Computed values

According to r2SCAN meta-GGA, La2Rh3PdSi4 (space group P-4m2) has a La 5d orbital occupancy per atom of 2.2, a centroid of the occupied La 5d PDOS (EF = 0) of -2.75 eV, a La 4f orbital occupancy per atom of 0.2, a centroid of the occupied La 4f PDOS (EF = 0) of -2.02 eV, a Rh 4d orbital occupancy per atom of 8.4 and a centroid of the occupied Rh 4d PDOS (EF = 0) of -2.95 eV.
According to r²SCAN+rVV10, C8H11Cl2CuN2 (space group P-1) has a N 2p orbital occupancy per atom of 3.3, a barycentre of the filled part of the N 2p band referenced to the valence band edge Ev of -6.40 eV, a H 1s orbital occupancy per atom of 0.6, a barycentre of the filled part of the H 1s band referenced to the valence band edge Ev of -6.86 eV, a Cu 3d orbital occupancy per atom of 9.6 and a barycentre of the filled part of the Cu 3d band referenced to the valence band edge Ev of -1.20 eV.